- 4H-SiC in P6$_3$mc, La substitutional on C (La$_\text{C}$), 4H phase, off-center La_C(h) in the -1 charge state: r2SCAN + T-matrix (remark: not checked against measurements; the defect's scattering is probably a little low; a weak resonance can come from the cell's size) frequency of resonant phonon scattering 3.5 THz